Calculations on an O atom (bonded to 1 In, 1 Ga and 1 Zn; 3.88 Å from the defect) at an O vacancy (charge +2; the missing O was bonded to 2 In and 1 Ga; nearest metals In at 2.2 Å, Ga at 2.3 Å, Zn at 2.8 Å and In at 3.3 Å) in low-density amorphous InGaZnO<sub>4</sub> (4.75 g/cm³) with DFT-r2SCAN (remark: not checked against measurements; a learned potential made the glass; includes a lasting rearrangement of the glass; without the cell's charged background, about 0.2 eV higher per unit of positive charge; with the core hole its sign may differ) yield an initial-state ΔBE(O 1s) vs. the O mean in the defect-free film of -0.18 eV and an O 1s BE shift (initial state only, same atom, defective minus pristine) of -0.04 eV.